Calculated properties

amorphous InGaZnO4, O atom (neighbours Ga at 1.92 Å (which has 4 O), Zn at 1.97 Å (4 O), In at 2.13 Å (5 O), Zn at 2.25 Å (5 O); 2.48 Å from the defect) at an O vacancy (charge 0; the missing O was bonded to 3 In and 1 Ga; nearest metals Ga at 1.8 Å, In at 2.0 Å, In at 2.3 Å, In at 2.6 Å and Ga at 3.6 Å); LAK on r2SCAN geometries (remark: such values missed their lab check; a learned potential made the glass; it may ionize in a larger cell); ¹⁷O C_Q: 1.91 MHz; η_Q: 0.55